Computed values

* Mg7S2Se3Te2 (space group R3m): PET-OMAD-S (machine-learned potential) ΔH_f -1.13 eV atom⁻¹
* rhombohedral AgAuCl₆ (space group R3̄): WC ΔH_f -0.38 eV atom⁻¹
* cubic Tl₂ZnMgF₆ (space group Fm3̄m): LDA ΔH_f -2.61 eV atom⁻¹
* tetragonal ordered Ba₀.₅Ca₀.₅Y₂ (space group P4/mmm): r2SCAN ΔH_f 0.15 eV atom⁻¹
* trigonal Hg₂Zn₂Se₃Te (space group P3m1): PBEsol ΔH_f -0.36 eV atom⁻¹
* tetragonal Al₃AgFeMn (space group I4/mmm): HSE06 (remark: doubtful) ΔH_f -0.07 eV atom⁻¹
* tetragonal Cu₅Fe₄ (space group I4/mmm): MACE-MPA-0 (machine-learned potential) ΔH_f 0.13 eV atom⁻¹
* CdCN2 (space group I-4m2): HSE06 ΔH_f 0.09 eV atom⁻¹
* monoclinic LiC₂Se₂ (space group C2/m): r2SCAN ΔH_f 0.03 eV atom⁻¹
* orthorhombic VNbC (space group Cmmm): HSE06 (remark: doubtful: it includes the strain energy of another functional's geometry) ΔH_f -0.56 eV atom⁻¹
* rhombohedral CdSnO₃ (cadmium metastannate) (space group R3c): LDA ΔH_f -1.81 eV atom⁻¹
* monoclinic AlPdF₆ (space group C2/m): r2SCAN (remark: doubtful: it includes the strain energy of another functional's geometry) ΔH_f -2.49 eV atom⁻¹
* monoclinic Cu₂Y₂Sn₂As₃P (space group Cm): PBEsol ΔH_f -0.61 eV atom⁻¹
* tetragonal ordered Sr₀.₅Ca₀.₅O (space group P4/mmm): MS-B86bl ΔH_f -2.69 eV atom⁻¹
* tetragonal Ga₃AlBa₂Te₈ (space group P4̄2m): r2SCAN ΔH_f -0.99 eV atom⁻¹
* tetragonal Ag₂BeSiSe₄ (space group I4̄): r2SCAN+D4 (remark: doubtful: it includes the strain energy of another functional's geometry) ΔH_f -0.48 eV atom⁻¹
* Lu3InO4F4 (space group P1): PBEsol ΔH_f -3.39 eV atom⁻¹
* Hg2Zn3S2Se3 (space group R3m): PET-OMAD-S (machine-learned potential) ΔH_f -0.48 eV atom⁻¹
* trigonal In₂BN₂As (space group P3m1): PET-OMat-S (machine-learned potential) ΔH_f 0.18 eV atom⁻¹
* cubic CdBa₂H₆ (space group Fm3̄m): PBEsol+D3(BJ) ΔH_f -0.39 eV atom⁻¹
* CaMgBiBr (space group R-3m): LDA (remark: doubtful: it relaxed to a cell whose proportions differ from the given one's by over 8%) ΔH_f -1.23 eV atom⁻¹
* tetragonal Al₂CO (aluminum monoxycarbide) (space group P4̄m2): r2SCAN ΔH_f -1.47 eV atom⁻¹
* hexagonal ZnS (zinc sulphide) (space group P6₂22): HSE06 (remark: doubtful: it includes the strain energy of another functional's geometry) ΔH_f -0.78 eV atom⁻¹ [measured: ZnS (F-43m): formation enthalpy -205.98 kJ/mol (298 K, more stable of two crystalline forms)]
* orthorhombic TiGeSi (space group Fdd2): vdW-DF-C09 (remark: doubtful: it includes the strain energy of another functional's geometry) ΔH_f -0.54 eV atom⁻¹